Computed values

crystal & symmetry & theory & result \\
\hline
Cs2SiTeO6 & P-31c & r2SCAN+rVV10 & shear modulus G 23.3 GPa; Young's modulus 57.3 GPa \\
K2AgIrCl6 & P-3m1 & DFT-HSE06 & calculated E$_{gap}$ 3.3 eV \\
Sr2FePtO6 & R-3 & DFT-r2SCAN & net magnetization 0.0 μB per atom \\
CeNi$_{4}$Sn & F$\bar{4}$3m, cubic & DFT-r2SCAN & net magnetization 0.1 μB per atom \\